DFT results

| compound | case | functional | remark | Arrhenius activation energy of molecular desorption (400 °C) [eV] | log10 of the rate constant of molecular desorption in s⁻¹ (250 °C) | log10 of the rate constant of molecular desorption in s⁻¹ (400 °C) | log10 of the rate constant of molecular desorption in s⁻¹ (550 °C) |
|---|---|---|---|---|---|---|---|
| a-Al₂O₃ with an OH site density of 7.2 sites/nm² | MoCl5 adsorbed on a full inhibitor layer of acetylacetone (enol) (bound by Hacac + OH* → C5H7O2* + H2O; 3.6 per nm²), lateral cell area: 1.11 nm² | transition-state theory on optB88-vdW//r²SCAN+rVV10 | not checked against measurements; one patch of a glass that a learned potential made; the adsorbed precursor is ionized, so this holds only at about one per cell; the slab has a lower form; with estimated vibrations | 0.92 | 7.6 | 9.7 | 10.9 |